## bare W(110) versus β-Si3N4(0001) with 6.0 Si-H and 6.0 NH per nm², initial uptake of tetrakis(dimethylamido)hafnium with no inhibitor, precursor at 10 Pa
transition-state theory on optB88-vdW//r²SCAN+rVV10 (no better than guessing on published processes) results
remark: r2SCAN+rVV10 missed its lab check on sticking probabilities; first steps on ideal surfaces, not a film's selectivity; this approach missed its lab check on selectivity; uptake on W(110) may be too high
log10 of the uptake rate on W(110) over that on H-terminated Si3N4 (150 °C): 14.0
log10 of the uptake rate on W(110) over that on H-terminated Si3N4 (250 °C): 13.5
log10 of the uptake rate on W(110) over that on H-terminated Si3N4 (350 °C): 13.0